With PBEsol, we obtain for Pd5Ag2Cu (I4/mmm, No. 139) a Hill shear modulus of 57.43 GPa, a Young's modulus (Voigt–Reuss–Hill average) of 155.3 GPa, an elastic stiffness coefficient c11 of 274.0 GPa, an elastic stiffness coefficient c12 of 100.6 GPa, an elastic stiffness coefficient c13 of 152.7 GPa and an elastic stiffness coefficient c33 of 220.1 GPa.
With PET-OMat-S (machine-learned potential), we obtain for Ta3W2Nb (P4/mmm) a mean atomic volume of 17 A^3/atom.